First-principles data

crystal, case, method, remark, result
decomposition AlClF* → AlF* + Cl* over Al-terminated γ-TiAl(110), -, r2SCAN+rVV10//rev-vdW-DF2, the same calculation in rev-vdW-DF2 missed its lab check; the slab's lower magnetic state isn't used, transition-state energy relative to the adsorbed reactant 0.55 eV
reaction (Cp)* → CHCHCHCHCH* on Rh(111) precovered with 3.0 I per nm², cell cross-section 1.01 nm^2, RPBE//rev-vdW-DF2, not checked against measurements, reaction energy at infinite separation of the adsorbed species 0.65 eV